Calculated properties

(2×1)-reconstructed Ge(100) surface with each dimer atom capped by one H, surface Ge atom (bonded to 3 Ge, and to Hf of the adsorbate; 0.2 Å above the adsorbate-free surface's top heavy atom) beside the adsorbed product of the step Ge-H* + Hf(NMe2)4 → Ge-Hf(NMe2)3* + HNMe2, coverage 0.78 × 10¹⁴ cm⁻²; r2SCAN+rVV10 (remark: the product may have lower forms); minimum Ge–Ge bond length 2.47 Å; maximum Ge–Ge bond length 2.52 Å; Ge–Hf bond length to the adsorbate 2.78 Å